Computed values

NiPtSn2 in P-3m1
functional: r2SCAN meta-GGA
electronic DOS in a window of about ±0.2 eV centered on the Fermi energy: 0.413 states/eV per atom
Fermi velocity averaged over the Fermi surface: 8.631 10⁵ m/s

trigonal W3VN4 in P3m1
functional: r2SCAN meta-GGA
electronic DOS in a window of about ±0.2 eV centered on the Fermi energy: 0.609 states/eV per atom
DOS spin polarization near EF: 27.32 %
highest spin moment of any atom: 0.881 μ_B